LAK run on monoclinic TiWAl₆ (space group C2/m), [100] axis strained uniaxially by -1% finished: density of states within about 0.2 eV of the Fermi energy = 0.174 states/eV per atom
DFT (r2SCAN) run on tetragonal ScNi₂InN (space group P4/mmm) finished: density of states within about 0.2 eV of the Fermi energy = 0.606 states/eV per atom, Hill shear modulus = 56.24 GPa, Young's modulus (Voigt–Reuss–Hill average) = 149.5 GPa, C11 = 200.8 GPa, C12 = 134.7 GPa, C13 = 74.14 GPa
r2SCAN+D3(BJ) run on VPt3Se6Te2 (space group P3m1), -2% uniaxial strain along [11-20] finished: net magnetization = 0.13 μ_B/atom
DFT-PBEsol run on monoclinic BaGd₂Se₃ (space group C2/m) finished: net magnetization = 0.00 μ_B/atom
GFN1-xTB (tight binding) run on Pb3CdSe4 (space group P4/mmm), -2% biaxial strain in the (100) plane finished: total energy per atom referenced to zero strain = 7.099 meV per atom, direction-averaged in-plane stress σip (positive for tension) = -2.193 GPa
SevenNet-l3i5 (machine-learned potential) run on SrSnO3 (space group Imma), +1% biaxial strain in the (100) plane finished: total energy per atom referenced to zero strain = 2.500 meV per atom, direction-averaged in-plane stress σip (positive for tension) = 2.862 GPa
DFT-PBEsol run on Ti2FeCo (space group P4/mmm), on the lattice of Ti2FeIr finished: average nearest-neighbor distance = 2.595 Å, avg. NN distance at the Co site (14 neighbors) = 2.781 Å
DFT (r2SCAN) run on orthorhombic CuNi₂AuIn₂ (space group Cmmm), with the lattice vectors of PdNi₂AuIn₂ finished: density of states within about 0.2 eV of the Fermi energy = 0.562 states/eV per atom
TASK run on orthorhombic NbW₂MoS₈ (space group Pmm2), applied [001]–[100] shear of +2.4% finished: density of states within about 0.4 eV of the Fermi energy = 0.246 states/eV per atom
hybrid DFT (HSE06) run on rhombohedral V₅C₃P₂ (space group R3̄m) finished: density of states within about 0.2 eV of the Fermi energy = 0.386 states/eV per atom
DFT (r2SCAN) run on β-O (space group R3̄m) finished: theoretical Eg = 2.47 eV
DFT (r2SCAN) run on trigonal Ti₆O (space group P3̄1m), -2.4% equibiaxial strain in (112̄0) finished: density of states within about 0.2 eV of the Fermi energy = 0.698 states/eV per atom, direction-averaged in-plane stress σip (positive for tension) = -6.500 GPa